Simulation summary

r2SCAN gives Hf₂Ir₃Pt₃B₂ in P4mm, No. 99 (remark: doubtful: it includes the strain energy of another functional's geometry) an enthalpy of formation of -0.7 eV atom⁻¹. PET-OMat-S (machine-learned potential) gives KSn₂Br₅ in I4/mcm, No. 140 an enthalpy of formation of -1.2 eV atom⁻¹. PBE gives Zr₄Co₄BiSb₃ in P4̄3m, No. 215 an enthalpy of formation of -0.7 eV atom⁻¹. LDA predicts that CoNi2Pt in P2/m has an enthalpy of formation of 0.0 eV atom⁻¹. LDA gives W4AlC3 in P63/mmc (remark: doubtful: it includes the strain energy of another functional's geometry) an enthalpy of formation of 0.1 eV atom⁻¹. PBE+rVV10L predicts that In2PAs in Ima2 (remark: doubtful: it includes the strain energy of another functional's geometry) has an enthalpy of formation of -0.2 eV atom⁻¹. PBEsol gives PdPtSbSn in P3m1 an enthalpy of formation of -0.5 eV atom⁻¹. PET-MAD-S 1.6+D3(BJ) (machine-learned potential) gives YIn2GaN4 in Cm an enthalpy of formation of -0.6 eV atom⁻¹. PBE gives Fe₅Pd in P3̄m1, No. 164 an enthalpy of formation of 0.1 eV atom⁻¹. RPBE predicts that La₂RuAlO₆ in P4/mmm, No. 123 (remark: doubtful: it includes the strain energy of another functional's geometry) has an enthalpy of formation of -2.4 eV atom⁻¹. r2SCAN predicts that KAlSnO₄ in P31c, No. 159 has an enthalpy of formation of -2.3 eV atom⁻¹. LDA gives SbBP2 in P-3m1 an enthalpy of formation of 0.0 eV atom⁻¹. PBEsol predicts that zinc-blende SiGe has an enthalpy of formation of 0.0 eV atom⁻¹. PET-OMat-S (machine-learned potential) gives Sc₂Fe₁₇C₃ in R3̄m, No. 166 an enthalpy of formation of -0.1 eV atom⁻¹. LDA gives KAlZr2O6 in P4/mmm (remark: doubtful: it includes the strain energy of another functional's geometry) an enthalpy of formation of -2.7 eV atom⁻¹. vdW-DF-cx gives PbZnSSe in R3m, No. 160 an enthalpy of formation of -0.6 eV atom⁻¹. LDA predicts that Bi₂Sb₂Se₃Te₃ in Cm, No. 8 has an enthalpy of formation of -0.1 eV atom⁻¹. PBEsol gives LaBiFe₂O₆ in R32, No. 155 an enthalpy of formation of -1.9 eV atom⁻¹. PBE gives Ca₂Nb₃Co₈Ni₆ in R3̄m, No. 166 an enthalpy of formation of 0.0 eV atom⁻¹. AM05 gives L10 CoPt in P4/mmm (spins ferromagnetic) (remark: doubtful: it includes the strain energy of another functional's geometry) an enthalpy of formation of -0.1 eV atom⁻¹. LDA predicts that Bi₃SbSe₃Te₃ in Pm, No. 6 has an enthalpy of formation of -0.2 eV atom⁻¹. PBEsol predicts that MgSiAs₂ (magnesium silicon arsenide) in Pna2₁, No. 33 has an enthalpy of formation of -0.3 eV atom⁻¹. PET-MAD-S 1.6 (machine-learned potential) predicts that Ru4Ge3Si in R3 has an enthalpy of formation of -0.4 eV atom⁻¹. PBE gives RbCd₂AsSe in I4̄m2, No. 119 an enthalpy of formation of -0.5 eV atom⁻¹.